{"compound": "Heusler YPd2Pb (111) surface", "space_group": "Fm-3m, #225", "method": "r2SCAN+rVV10", "work function Φ [eV]": 4.42}
{"compound": "Ba2ScRh3 (001) surface", "space_group": "Immm, #71", "method": "r2SCAN meta-GGA", "work function Φ [eV]": 1.85}
{"compound": "α-VIr (021) surface", "method": "r2SCAN+rVV10", "work function Φ [eV]": 5.02}
{"compound": "Ac2CoRu3B4 (100) surface", "space_group": "C2, #5", "system": "no spin", "method": "r2SCAN meta-GGA", "work function Φ [eV]": 3.87}
{"compound": "MgPt2TiO4 (111) surface", "space_group": "C2/m, #12", "method": "r2SCAN meta-GGA", "work function Φ [eV]": 4.68}
{"compound": "SrAu (211) surface", "space_group": "Pm-3m, #221", "method": "DFT (PBE)", "work function Φ [eV]": 2.64}
{"compound": "Y2IrSn (331) surface", "space_group": "Fm-3m, #225", "method": "r2SCAN+rVV10", "work function Φ [eV]": 3.81}
{"compound": "CaAg2 (011) surface", "space_group": "Imma, #74", "method": "r2SCAN meta-GGA", "work function Φ [eV]": 3.01}
{"compound": "Pr3Al4Si6", "space_group": "P-3m1", "system": "(10-13) surface", "method": "r2SCAN meta-GGA", "work function Φ [eV]": 3.54}
{"compound": "LaRh (211) surface", "space_group": "Pm-3m, #221", "method": "r2SCAN+rVV10", "work function Φ [eV]": 2.88}
{"compound": "LiCu2P2 (103) surface", "space_group": "I4/mmm, #139", "method": "r2SCAN+rVV10", "work function Φ [eV]": 4.84}
{"compound": "CrB-type NdPt (111) surface", "method": "r2SCAN meta-GGA", "work function Φ [eV]": 3.16}
{"compound": "CuAl2-type Mo2B (112) surface", "method": "DFT (PBE)", "work function Φ [eV]": 3.93}
{"compound": "B2 OsAl (111) surface", "method": "DFT (PBE)", "work function Φ [eV]": 4.79}
{"compound": "BaSc2Ti3Ru4", "space_group": "P4/nmm", "system": "(001) surface", "method": "r2SCAN meta-GGA", "work function Φ [eV]": 2.52}
{"compound": "BaOsSi", "space_group": "P4/nmm", "system": "(001) surface", "method": "DFT (PBE)", "work function Φ [eV]": 2.11}